DFT (LDA) run on ReSSe [I-4m2, #119], nitrogen dopant on a sulfur site, 1 of 8 replaced (remark: doubtful) finished: net spin magnetisation per cell = 0.000 Bohr magnetons, max. atomic spin moment ms = 0.000 Bohr magnetons
DFT (PBEsol) run on magnesium cadmium mercury sulfide MgCd4Hg3S8 [P3m1, #156], aluminum dopant on a mercury site (site 3 of 3), 1 of 9 replaced finished: substitution energy E_sub = -1.53 eV
hybrid DFT (HSE06) run on silver bismuth telluride Ag3BiTe4 [C2/m, #12], sulfur dopant on a tellurium site (next to 4 Ag and 2 Bi), 1 of 12 replaced finished: near-Fermi-level density of states (DOS, window half-width ≈ 0.4 eV) = 0.351 states/eV per atom
DFT (r2SCAN) run on Sn3Si2C [Cm, #8] finished: E_f = 0.45 eV per atom
EV93 run on intermetallic Au6Ag5Sn(010) [C2/m, #12], thickness t = 13.1 Å finished: near-Fermi-level density of states (DOS, window half-width ≈ 0.2 eV) = 0.280 states/eV per atom
DFT (r2SCAN) run on indium sulfide In2S3 [R-3c, #167], tellurium dopant on an indium site, 1 of 16 replaced finished: substitution energy E_sub = 3.52 eV
DFT (LDA) run on CaInClBr2 [Cmcm], (110) surface, 12.2 Å film finished: CBM depth below vacuum = 3.32 eV
HISS run on intermetallic TiTa6Nb2 [P-3m1, #164] finished: near-Fermi-level density of states (DOS, window half-width ≈ 0.4 eV) = 0.986 states/eV per atom
DFT (LDA) run on nickel osmium aluminum boride NiOsAl4B4 [P4/m, #83] (remark: doubtful: it includes the strain energy of another functional's geometry) finished: NiAl2B2–OsAl2B2 mixing energy (P4/mbm endmembers as reference) = -2.307 meV/atom
vdW-DF-cx run on CaY2Ag6 [P6/mmm] finished: near-Fermi-level density of states (DOS, window half-width ≈ 0.4 eV) = 0.596 states/eV per atom
DFT (PBEsol) run on Sn3Ge4SeTe6 [Cm, #8], neutral selenium antisite on the tellurium site (site 6 of 6), 42-atom host supercell finished: mean outward relaxation of the nearest neighbours around the defect = -0.143 Å, maximum atomic displacement in the host lattice = 0.145 Å
revTPSS run on YLuTa2O8 [I-4] finished: directionally averaged hole effective mass (harmonic mean) = 1.962 m_e
rVV10 run on iron telluride Fe2Te [P-3m1, #164], isolated sheet, 2L finished: mean nearest-neighbor separation = 2.452 Å, separation of the outermost nuclei along the surface normal = 12.51 Å, mean interlayer spacing ⟨d⟩ = 7.833 Å
rVV10 run on LaAuSTe [R-3m, #166], isolated sheet, layer number N = 1 finished: near-Fermi-level density of states (DOS, window half-width ≈ 0.2 eV) = 0.036 states/eV per atom
DFT (PBEsol) run on intermetallic Mn2CoNi [I-4m2, #119] (remark: doubtful) finished: near-Fermi-level density of states (DOS, window half-width ≈ 0.2 eV) = 0.963 states/eV per atom, average Fermi velocity = 2.135 10⁵ m/s, DOS spin polarization near EF = -20.46 %, polycrystalline shear modulus in the Voigt-Reuss-Hill approximation = 127.1 GPa, Young's modulus E in the Hill approximation = 312.8 GPa, C11 = 309.4 GPa
hybrid DFT (HSE06) run on intermetallic Sc3CoAu2 [P4/mmm, #123], zinc dopant on a gold site, Zn doping level: 5.56% (remark: doubtful) finished: net spin magnetisation per cell = 4.472 Bohr magnetons
DFT (PBEsol) run on NaLuPo2(11-20) [R-3m, #166], thickness t = 4.4 Å finished: E_vac − E_VBM = 5.09 eV
DFT (PBEsol) run on intermetallic MnRh5In4(110) [P4/mmm, #123], thickness t = 6.7 Å finished: near-Fermi-level density of states (DOS, window half-width ≈ 0.2 eV) = 0.729 states/eV per atom, DOS spin polarization near EF = 17.07 %, max. atomic spin moment ms = 3.805 Bohr magnetons
DFT (r2SCAN) run on Nb2Ru2Au [P4/mbm], Cu substituting for Au, 1 in 6 finished: substitution energy E_sub = 0.83 eV
DFT (r2SCAN) run on SrRh6Ge3Si [P-6m2, #187], neutral carbon at an interstitial site, 33-atom host supercell finished: near-Fermi-level density of states (DOS, window half-width ≈ 0.4 eV) = 0.362 states/eV per atom
MACE-MPA-0 (machine-learned potential) run on ordered MoSi0.5Ge1.5 [Cm, #8] (remark: without LO-TO splitting) finished: highest Γ-point phonon frequency = 310 cm-1
DFT (LDA) run on intermetallic Zr5Ag [P4/mmm, #123], neutral zirconium vacancy (site 1 of 3), 24-atom host supercell finished: near-Fermi-level density of states (DOS, window half-width ≈ 0.4 eV) = 1.122 states/eV per atom
SOGGA11-X run on Cs2TlRhCl6 [Fm-3m], Te substituting for Cl, 1 in 24 finished: calculated widest gap in the density of states around EF = 2.962 eV, calculated E_LUMO − E_HOMO = 2.962 eV, net spin magnetisation per cell = 1 Bohr magnetons, max. atomic spin moment ms = 0.582 Bohr magnetons
rVV10 run on Hf2TiSnS8 [C2/m], sheet, 1 layer finished: calculated band gap Eg = 0.60 eV